DFT results

At the LDA level, Ge_As in monoclinic Sc₄AsS₂ (#11) (site fraction 1/4) (remark: doubtful: it includes the strain energy of another functional's geometry) shows an energy of substitution of 1.0 eV. According to MACE-MPA-0 (machine-learned potential), Ag_Pb in tetragonal Y₂Au₂Pb (#136) (site fraction 1/8) has an energy of substitution of 0.3 eV. At the r²SCAN level, Mg_Si in orthorhombic silicon disulfide (site fraction 1/12) (remark: doubtful: it includes the strain energy of another functional's geometry) shows an energy of substitution of 1.9 eV. At the r²SCAN+D3(BJ)-ATM+SOC level, N substituting for S (site 3 of 5) in NbW3S5Te3 (P3m1) (1 in 15) shows an energy of substitution of 1.9 eV. At the GGA-PBEsol level, Cd_Ag in 2H-silver nickelate (#194) (site fraction 1/8) (remark: doubtful) shows an energy of substitution of -0.3 eV. According to GGA-PBEsol, Sb_Te (site 3 of 4) in monoclinic Cd₃SeTe₂ (#8) (site fraction 1/12) has an energy of substitution of 1.6 eV. At the MACE-MPA-0 (machine-learned potential) level, B_O in cubic MgZr₃O (#221) (site fraction 1/8) shows an energy of substitution of 5.0 eV. According to HSE06, Na_Ca in tetragonal SrCaSi₄ (#119) (site fraction 1/5) has an energy of substitution of 1.8 eV.